formula	space group	functional	result	measured
CsAmS4	P4/nbm, No. 125	r2SCAN+rVV10	saturation magnetization 0.45 T; spin polarisation at the Fermi level 100 %	-
HfFeAl2	Pnma, No. 62	DFT (r2SCAN)	saturation magnetization 0.035 T; spin polarisation at the Fermi level -5 %	-
BaCu(SeO4)2	P-1, No. 2	r2SCAN+U	saturation magnetization 0.070 T	-
Sc12Ni5Sb	Immm, No. 71	DFT (r2SCAN)	saturation magnetization 0.045 T; spin polarisation at the Fermi level 11 %	-
Ca2Eu2BiAsO	I4mm, No. 107	r2SCAN+rVV10	saturation magnetization 0.91 T; spin polarisation at the Fermi level 100 %	-
ThPu2N4	Cmcm, No. 63	DFT (r2SCAN)	saturation magnetization 0.87 T; spin polarisation at the Fermi level 100 %	-
Na3MnPu2S6	C2/m, No. 12	DFT (r2SCAN)	saturation magnetization 0.61 T; spin polarisation at the Fermi level 100 %	-
EuRh2	Fd-3m, No. 227	DFT (r2SCAN)	saturation magnetization 1.33 T; spin polarisation at the Fermi level 72 %	-
Rb3Li2AgF9	P-3m1, No. 164	DFT (r2SCAN)	saturation magnetization 0.052 T; spin polarisation at the Fermi level 100 %	-
RbAm2Cl8	C2/m, No. 12	r2SCAN+rVV10	saturation magnetization 0.45 T; spin polarisation at the Fermi level 100 %	-
Th6Mn23-type Hf6Co23	-	DFT (r2SCAN)	saturation magnetization 1.05 T; spin polarisation at the Fermi level -29 %	saturation moment per atom 0.523 μB (Th6Mn23 type)
Fe2Ni3Ir2	C2/m	DFT (r2SCAN)	saturation magnetization 1.19 T; spin polarisation at the Fermi level -31 %	-